First-principles data

AM05 gives LiCu3 in Pmm2 a volume of 11.6 Å³ per atom. optB88-vdW gives SrAgCuZn in R3m, #160 a volume of 22.9 Å³ per atom. DFT-PBEsol predicts that Ca2AuAs in Fm-3m (remark: without LO-TO splitting) has a top optical phonon of 195 cm⁻¹. As measured, ScCo2Sn (Fm-3m) at ambient pressure has a saturation moment per atom of 0.255 μB (at 4.2 or 5 K). DFT-PBEsol predicts that full-Heusler ScCo2Sn (at a pressure of 15 GPa) has a net moment of 0.25 μB per atom. DFT (LDA) predicts that WIr7 in Fm-3m, #225 has a density of states within about 0.2 eV of the Fermi level of 0.690 states/eV per atom. DFT-PBEsol gives Na3AgI3Br in Pm-3m a bulk modulus of 24 GPa. DFT (LDA) predicts that Li2Ni3Si in R-3m, #166 has an energy of formation of -0.36 eV per atom. DFT-PBEsol gives SrAuGaN in P4/nmm, #129 an energy of formation of -0.57 eV per atom. DFT-HSE06 gives SrMn2P2 in Fmmm, #69 a computed band gap of 0.00 eV. DFT-r2SCAN predicts that In3RhGa2 in Immm, #71 (in the Mg3RhGa2 lattice) (remark: without LO-TO splitting) has a top optical phonon of 216 cm⁻¹. PBEsol+SOC predicts that CaFeOTe in P21/m has a largest spin moment on one atom of 3.180 μB and a largest orbital moment on one atom, in size of 0.088 μB. BEEF-vdW gives Ba2SnPb3O6 in P1, #1 a volume of 23.4 Å³ per atom.